Simulation summary

At the GGA-PBEsol level, randomly placed Ru atoms on Ta sites in Ta2N (P-3m1) (12.1 per 100 lattice sites, or 18% of the Ta sites) shows a shortest distance from Ru to the nearest Ru of 2.64 Å, a shortest distance from Ru to the nearest N of 2.01 Å, a shortest distance from Ru to the nearest Ta of 2.42 Å, a shortest distance from N to the nearest N of 2.80 Å, a shortest distance from N to the nearest Ta of 1.97 Å and a shortest distance from Ta to the nearest Ta of 2.83 Å.